First-principles data

Q: What does DFT-HSE06 give for Mn5Fe2Pt7 [P4/mmm] (remark: not the ground state)?
A: The calculated band gap Eg is 0.00 eV.